Simulation summary

Task: estimate the SevenNet-l3i5 (machine-learned potential) result for tetragonal ordered LiBr$_{0.5}$I$_{0.5}$ [#122].
Answer: incompressibility 15 GPa